Simulation summary

compound  space group  system  method  remark  result
orthorhombic perovskite calcium zirconate  -  Ta incorporated on the Ca sublattice, 12.5% Ta-doped  r²SCAN  -  cell spin magnetic moment 1 μB; largest local spin magnetic moment μ_spin 0.363 μB
CuInAl₄O₈  F-43m  neutral vacant Cu site, 56-atom simulation cell  LMBJ  -  cell spin magnetic moment 1 μB; largest local spin magnetic moment μ_spin 0.313 μB
MgMn₂SnO₆  R3  S incorporated on the O sublattice (site 1 of 2), sublattice concentration 1/24  r²SCAN+rVV10  -  cell spin magnetic moment 32 μB; largest local spin magnetic moment μ_spin 4.246 μB
SrCuTeF  P4/nmm  Y incorporated on the Sr sublattice, 25% Y-doped  MGGAC  -  cell spin magnetic moment 0.993 μB; largest local spin magnetic moment μ_spin 0.362 μB
H6AsNO4  I-42d  C substituting for N, 1 in 4  r²SCAN+D3(BJ)-ATM  -  cell spin magnetic moment 1 μB
Ruddlesden-Popper Ba2ZrO4  I4/mmm  Ta substituting for Zr, 1 in 5  HSE06  doubtful  cell spin magnetic moment 0.500 μB; largest local spin magnetic moment μ_spin 0.178 μB
AcScTeO₆  P312  neutral Sc self-interstitial, 27-atom simulation cell  r²SCAN  -  cell spin magnetic moment 1 μB; largest local spin magnetic moment μ_spin 0.158 μB
iron trigallide (FeGa₃)  P4₂/mnm  Na incorporated on the Fe sublattice, sublattice concentration 1/8  BEEF-vdW  doubtful  cell spin magnetic moment 0.370 μB; largest local spin magnetic moment μ_spin 0.093 μB